pair of bare Pt(111) and, as its reference, amorphous SiO2 with 4.1 OH/nm², initial uptake of HfCl4 with no inhibitor, gas-phase precursor at a pressure of 10 Pa / transition-state theory on optB88-vdW//r²SCAN+rVV10 (no better than guessing on published processes) (remark: r2SCAN+rVV10 missed its lab check on sticking probabilities; first steps on ideal surfaces, not a film's selectivity; one patch of a glass that a learned potential made; the limits are for a further step that takes 1 s or no time; the slab has a lower form; this approach missed its lab check on selectivity; uptake on Pt(111) may be too high) / lower bound on log10(r_uptake on Pt(111) / r_uptake on SiO2) at 250 °C -3.1 / lower bound on log10(r_uptake on Pt(111) / r_uptake on SiO2) at 350 °C -5.1 / maximum log10 ratio of uptake rates, Pt(111) over SiO2, at 250 °C (upper bound) 0.0 / maximum log10 ratio of uptake rates, Pt(111) over SiO2, at 350 °C (upper bound) 0.1